At the ωB97X-D3(BJ) level, gaseous WF4⁺ (doublet, cation of: tungsten tetrafluoride) shows a stockholder (Hirshfeld) charge on W of 1.27 e, a net charge on each F atom from Hirshfeld population analysis of -0.07 e, a Hirshfeld spin population on the W atom of 0.81 and a per-atom F Hirshfeld spin population of 0.05. At the ωB97X-D3(BJ) level, gaseous W(C2H4)(CO)5 (name: pentacarbonyl(ethylene)tungsten) shows a stockholder (Hirshfeld) charge on W of 0.04 e, an ethylene ligand charge (Hirshfeld) of 0.03 e, a minimum Hirshfeld charge on a single CO ligand of -0.04 e and a most positive Hirshfeld fragment charge of any coordinated CO of 0.00 e. At the ωB97X-D3(BJ) level, gaseous W(CO)3(N2) (name: tricarbonyl(dinitrogen)tungsten) shows a stockholder (Hirshfeld) charge on W of 0.30 e, a minimum Hirshfeld charge on a single CO ligand of -0.14 e, a most positive Hirshfeld fragment charge of any coordinated CO of -0.09 e and a Hirshfeld charge on the dinitrogen ligand of 0.07 e. According to ωB97X-D3(BJ), gaseous W(CF3)Cl5⁺ (doublet, cation of: pentachloro(trifluoromethyl)tungsten) has a stockholder (Hirshfeld) charge on W of 0.59 e, a CF3 Hirshfeld charge of 0.18 e, a minimum Hirshfeld charge on a single Cl atom of 0.02 e, a max. Hirshfeld charge on one Cl atom of 0.13 e, a Hirshfeld spin population on the W atom of 0.10 and a Hirshfeld spin population on the CF3 ligand of 0.77.